Computed values

1. RbInTe$_2$ (I4/mcm): r2SCAN+rVV10 density ρ 5.27 g/cm^3, energy relative to competing phases -85 meV atom⁻¹, cohesive energy 3.02 eV per atom
2. AgAlS$_2$ (P3m1): r2SCAN+rVV10 density ρ 4.56 g/cm^3, energy relative to competing phases 53 meV atom⁻¹, cohesive energy 4.11 eV per atom; vs measured: AgAlS2 (chalcopyrite, I-42d): density 3.94 g/cm³
3. AgGaSe$_2$ (P3$_2$21): HSE06 hybrid DFT theoretical minimum direct band gap 1.65 eV; vs measured: AgGaSe2 (chalcopyrite, I-42d): band gap 1.85 eV
4. BaCl$_2$·2H$_2$O (P4/nmm): r2SCAN meta-GGA net magnetic moment μ 0.00 Bohr magnetons per atom
5. Mn2IrBe3 (P63/mmc): r2SCAN meta-GGA maximum local magnetic moment 3.60 μ_B, μ_0M_s 0.00 T, absolute spin polarisation at the Fermi level 0.0 %, ferromagnetic stabilization energy relative to the lowest competing magnetic order -253 meV per magnetic atom
6. Li5Mn3Sb4 (P-43m): r2SCAN meta-GGA maximum local magnetic moment 4.38 μ_B, μ_0M_s 0.60 T, absolute spin polarisation at the Fermi level 100 %, ferromagnetic stabilization energy relative to the lowest competing magnetic order 20 meV per magnetic atom
7. CsMnFeSb$_2$ (P4$_2$/mmc): r2SCAN meta-GGA heat of formation -0.29 eV per atom
8. CuAu$_2$O$_4$ (P4/m): r2SCAN meta-GGA density ρ 8.30 g/cm^3, energy relative to competing phases 35 meV atom⁻¹, cohesive energy 3.45 eV per atom
9. Ca$_7$Fe$_2$O$_9$ (Imm2): r2SCAN+U maximum local magnetic moment 3.31 μ_B, μ_0M_s 0.00 T, ferromagnetic stabilization energy relative to the lowest competing magnetic order -56 meV per magnetic atom
10. VPO4·H2O (C2/c): r2SCAN+rVV10 maximum local magnetic moment 1.51 μ_B, μ_0M_s 0.27 T, ferromagnetic stabilization energy relative to the lowest competing magnetic order 1 meV per magnetic atom
11. La$_2$Mn$_3$P$_4$ (Ibam): r2SCAN meta-GGA net magnetic moment μ 0.00 Bohr magnetons per atom
12. LiTlCd$_2$O$_4$ (Cm): r2SCAN meta-GGA net magnetic moment μ 0.00 Bohr magnetons per atom